[MACE-MPA-0 (machine-learned potential)] Ca3BeN2O in No. 123: C44 = 37.97 GPa, isotropic Poisson ratio (VRH) = 0.261, aggregate compressional wave velocity VP = 7.699 km s⁻¹, transverse acoustic velocity vT in polycrystalline form = 4.376 km s⁻¹, θD from the mean sound velocity = 593.1 K